Calculated properties

crystal, case, theory, remark, net Si GPC at 100 °C [atoms/nm²], net Ti GPC at 100 °C [atoms/nm²], net Si GPC at 200 °C [atoms/nm²], net Ti GPC at 200 °C [atoms/nm²], net Si GPC at 300 °C [atoms/nm²], net Ti GPC at 300 °C [atoms/nm²]
"thermal ALD of TiSi2 on Si-terminated C49-TiSi2(021) (axes a < c < b) from TiCpCl3, then Si2Cl6, then H2", "doses: 10 Pa for 2 s then 100 Pa for 10 s then 100 Pa for 10 s, with 5 s purges", a mean-field microkinetic model on rev-vdW-DF2 (worse than guessing on published processes), "this model missed its lab check; the model has no sink for the precursor's carbon, so any that stays limits growth; no growth of TiSi2, with solid TiC favoured; that may be false, as this functional puts deposition too far uphill", 0.00, 0.00, 0.00, 0.00, 0.00, 0.00